DFT results

At the r2SCAN meta-GGA level, Mg2Rh12P7 in No. 174 shows a L* of 75, a redness (a*) of 2, a CIELAB b* of -3 and a chroma in the CIE L*a*b* colour space of 3.

At the r2SCAN+U level, NiNbO4 in C2/m shows a V/N of 12.2 Å^3/atom.

At the r2SCAN meta-GGA level, PdAuZn2 in No. 123 shows an enthalpy of formation of -0.41 eV per atom.

According to r2SCAN+rVV10, C7H6INO4S in No. 14 has a minimum nitrogen–iodine bond distance d_min of 2.13 Å.